thortveitite-type magnesium pyroarsenate(110) slab, slab thickness = 5.2 Å
functional: HSE06@PBE
VBM depth below vacuum: 9.06 eV

In2AlPSb2 (space group Imm2), (010) surface, 8.8 Å film
functional: DFT (PBEsol)
VBM depth below vacuum: 4.56 eV